Crystal	Symmetry	System	Theory	Remark	Result
orthorhombic Bi2S2Se	Immm, no. 71	As incorporated on the Se sublattice (As_Se), doped with 11.1% arsenic	DFT-HSE06	-	lattice constant a 4.097 Å; lattice constant b 5.529 Å; lattice constant c 13.13 Å; mean distance from the doped site to its 4 nearest neighbours 2.952 Å; change in volume per atom -0.563 %
Ba2BiTaO6	R-3	-	DFT-HSE06	-	lattice constant a 6.082 Å; lattice constant c 14.70 Å
rhombohedral CsTlCl2	R3m, no. 160	Cd incorporated on the Tl sublattice (Cd_Tl), doped with 25% cadmium	DFT-PBEsol	-	lattice constant a 4.606 Å; lattice constant c 23.44 Å; mean distance from the doped site to its 6 nearest neighbours 3.228 Å; change in volume per atom 0.416 %
monoclinic In4Ga4As3Sb5	Cm, no. 8	Se incorporated on the Sb sublattice (Se_Sb) (site 1 of 4), doped with 20% selenium	DFT-r2SCAN	doubtful	lattice constant a 17.30 Å; lattice constant b 8.792 Å; lattice constant c 6.166 Å
cubic Zr3Ag	Pm-3n, no. 223	-	DFT-r2SCAN	-	lattice constant a 5.547 Å
Sc2Cu4Ga3Al	P-4m2	Mn substituting for Cu (site 1 of 3), 1 in 16	DFT-r2SCAN	-	lattice constant a 3.879 Å; lattice constant c 10.48 Å; mean distance from the doped site to its 4 nearest neighbours 2.508 Å; change in volume per atom 0.556 %
6R-TaS2	R3m	Gd substituting for Ta (site 1 of 2), 1 in 8	rVV10	-	lattice constant a 3.463 Å; lattice constant c 35.75 Å; mean distance from the doped site to its 6 nearest neighbours 2.649 Å; change in volume per atom 4.045 %
A15 Nb3Ir	-	Ga incorporated on the Ir sublattice (Ga_Ir), doped with 6.25% gallium	DFT-r2SCAN	-	lattice constant a 5.148 Å; mean distance from the doped site to its 12 nearest neighbours 2.876 Å; change in volume per atom -0.051 %
Nb4AlC3 MAX phase	-	P incorporated on the C sublattice (P_C) (site 1 of 2), doped with 4.17% phosphorus	DFT-r2SCAN	-	lattice constant a 3.160 Å; lattice constant c 24.33 Å; mean distance from the doped site to its 6 nearest neighbours 2.410 Å; change in volume per atom 1.361 %
zincblende Si0.5Ge0.5	-	S incorporated on the Ge sublattice (S_Ge), site fraction 1/27	DFT-r2SCAN	-	lattice constant a 5.543 Å; mean distance from the doped site to its 4 nearest neighbours 2.463 Å; change in volume per atom -0.101 %
SnGe2Si5	Pm	Ga substituting for Ge (next to 3 Si and 1 Sn), 1 in 8	DFT-r2SCAN	-	lattice constant a 6.905 Å; lattice constant b 3.978 Å; lattice constant c 6.941 Å; mean distance from the doped site to its 4 nearest neighbours 2.447 Å; change in volume per atom 0.012 %
Ba2AgZn3In4	P-4m2	-	DFT-r2SCAN	-	lattice constant a 4.778 Å; lattice constant c 11.36 Å
rhombohedral TaS2H	R3m, no. 160	-	HSE06+D3	-	lattice constant a 3.306 Å; lattice constant c 19.17 Å; density 6.757 g/cm³; mean distance to the nearest neighbour 2.205 Å; mean spacing of the layers 6.391 Å
NbPt12Al3	P4/mmm	In substituting for Al (site 2 of 2), 1 in 6	DFT-r2SCAN	-	lattice constant a 3.934 Å; lattice constant c 15.67 Å; mean distance from the doped site to its 12 nearest neighbours 2.821 Å; change in volume per atom 1.218 %
hexagonal YScCS	P63mc, no. 186	Si incorporated on the C sublattice (Si_C), site fraction 1/8	DFT-r2SCAN	-	lattice constant a 3.628 Å; lattice constant c 12.50 Å; mean distance from the doped site to its 6 nearest neighbours 2.614 Å; change in volume per atom 3.194 %
tetragonal SnTe3	P4/nmm, no. 129	-	DFT-PBEsol	-	lattice constant a 4.383 Å; lattice constant c 12.93 Å; density 6.704 g/cm³; mean distance to the nearest neighbour 3.069 Å; shortest distance between two atoms 3.039 Å